When neutral N(i) in CaF2-type CoSi2 (24-atom supercell, Co-rich conditions) is calculated with PBEsol, the E_f is 1.40 eV. We ran BLYP on neutral La(i) in LaPt2Si2 [I4/mmm, No. 139] (pure-element reservoirs, 25-atom supercell) (remark: doubtful: it includes the strain energy of another functional's geometry) and found that its E_f is 7.84 eV.